First-principles data

InBr2I (space group P6_3/mmc) was studied in MACE-MPA-0 (machine-learned potential) (remark: doubtful: it relaxed to a cell whose proportions differ from the given one's by over 8%; without LO-TO splitting), where its highest optical phonon frequency at Γ equals 200 cm⁻¹.